WTiIr2O8 [Immm], (001) surface plane, d_slab = 9.8 Å by PBEsol → surface energy 1.0 J m⁻²
Hg3S2Te [P3m1], (11-20) surface plane, d_slab = 6.6 Å by PET-MAD-S 1.6 (machine-learned potential) → surface energy 0.2 J m⁻²